First-principles data

Q: What does HSE06+D3(BJ) give for C46H54Si2 (space group P-1) (remark: doubtful: the cell isn't fully relaxed)?
A: The theoretical energy band gap is 1.82 eV.